First-principles data

Within DFT (r2SCAN), Si solute atom in the Σ9 (221)/[1-10] symmetric tilt GB of face-centred cubic Rh (replacing the least crowded rhodium atom, one solute atom for every 0.87 nm²) (remark: this method missed its lab check) is found to have an energy change on moving the solute from a substitutional site in bulk Rh to the segregation site of -0.22 eV.